Calculated properties

the reaction Pt(acac)2(g) + 2 BH3(g) → Pt(s) + 2 BH2OC(CH3)(CHC(CH3)(O))(g) + H2(g) (acac: acetylacetonate) was studied in ωB97M(2) with measured sublimation enthalpies (remark: the same calculation in ωB97M-V missed its lab check), where its ΔrH(298 K) equals -5.03 eV.
Within ωB97M(2) with measured sublimation enthalpies and rev-vdW-DF2's formation energy of the solid, the reaction 1/2 [CoCl2]2(g) + 5/2 SiH4(g) → CoSi2(s) + 1/2 SiCl4(g) + 5 H2(g) (remark: the same calculation in ωB97M-V missed its lab check) is found to have a ΔrH(298 K) of -3.50 eV.